Computed values

Calculations on the (11-20) facet of NiPd in R-3m, No. 166 (4.0 Å film) with DFT (PBEsol) yield an average distance from each atom to its closest neighbor of 2.465 angstrom, a separation of the film's two opposite outermost atomic planes of 2.674 angstrom and a shortest interatomic contact of 2.270 angstrom.

With DFT (LDA), we obtain for Cs3TaO8 in I-42m a calculated density of 5.651 g/cm3, an average distance from each atom to its closest neighbor of 1.863 angstrom, an a of 7.243 angstrom, a lattice constant c of 7.927 angstrom and a mean nearest-neighbour (NN) distance of cesium for a coordination number of 8 of 3.011 angstrom. Measurements on Cs3TaO8 (I-42m) find a = 7.38, c = 8.36 Å (K3CrO8 type).

With DFT (PBE), we obtain for Co2Ni2Si5Zr3 in Pmm2, No. 25 an a of 4.023 angstrom, a b of 4.024 angstrom and a lattice constant c of 11.67 angstrom.

With HSE03, we obtain for the point defect As_Te (site 3 of 3) in a sheet of Al2SeTe (16.7% As) a CBM depth below vacuum of 5.0 eV.

With optB88-vdW, we obtain for BiSbSeTe2 in R3m, No. 160 (remark: without LO-TO splitting) a highest-frequency Γ mode without LO–TO splitting of 162 cm-1.

Calculations on the (11-20) facet of Al2P3Sc in P-6m2, No. 187 (7.2 Å film) with PET-OMAD-S (machine-learned potential) yield a specific surface energy of 1.0 J/m².

With DFT (LDA), we obtain for the (100) facet of AsInPt2 in Pmn2_1, No. 31 (7.4 Å film) a WF of 4.9 eV.

Calculations on the (0001) facet of rhombohedral antimony in R-3m, No. 166 (18.4 Å film) with PW91 yield a WF of 4.3 eV. Measurements on Sb (R-3m) find a work function of 4.55 eV (polycrystal, preferred literature value).